Computed values

Within r2SCAN+rVV10//rev-vdW-DF2, BHCl2* dissociation to BCl2* + H* at the (110) surface of molybdenum (remark: the same calculation in rev-vdW-DF2 missed its lab check) is found to have an Ea from the adsorbed reactant of 0.46 eV and an ETS − E(gas-phase reactant) of -2.18 eV.
the reaction CH3CH2CH2* → CH3CH2CH* + H* on Ru(10-15) was studied in optB88-vdW//rev-vdW-DF2 (remark: the same calculation in rev-vdW-DF2 missed its lab check), where its Ea from the adsorbed reactant equals 0.47 eV.
RhO(CH2CHCH2)* dissociation into RhO* and CH2CHCH2* on Rh(111) was studied in rev-vdW-DF2 (remark: this method missed its lab check), where its Ea from the adsorbed reactant equals 0.66 eV.
Within rev-vdW-DF2, the reaction Ti(N(CH3)2)2(NH)Cl2* → Ti(N(CH3)2)2Cl2* + NH* on N/Ti-terminated TiN(100) (remark: this method missed its lab check) is found to have an Ea from the adsorbed reactant of 2.18 eV.
IrF* dissociation to Ir* and F* on Ir(111) at a preadsorbed I coverage of 2.9 nm⁻² (supercell area of 1.03 nm²) was studied in r2SCAN+rVV10//rev-vdW-DF2 (remark: the same calculation in rev-vdW-DF2 missed its lab check on clean surfaces' barriers), where its Ea from the adsorbed reactant equals 1.36 eV, its reverse Ea relative to isolated adsorbed products equals 0.42 eV and its ΔETS relative to the clean surface (gas-phase reference for both) equals 0.00 eV.
CH3O_ad → HCHO_ad + H_ad on TiSi2(021) (C49 phase, Si termination, axes b > c > a) was studied in optB88-vdW//rev-vdW-DF2 (remark: the same calculation in rev-vdW-DF2 missed its lab check), where its Ea from the adsorbed reactant equals 1.73 eV.
Within RPBE//rev-vdW-DF2, the reaction MoO(H2O)N* → MoON* + H2O* on Mo/N-terminated β-Mo2N(001) is found to have an Ea from the adsorbed reactant of 0.51 eV.
CH3NCH2* → CH2NCH2* + H* on the Si-terminated tetragonal MoSi2(112) surface was studied in optB88-vdW//rev-vdW-DF2 (remark: the same calculation in rev-vdW-DF2 missed its lab check), where its Ea from the adsorbed reactant equals 0.73 eV and its ETS − E(gas-phase reactant) equals -0.93 eV.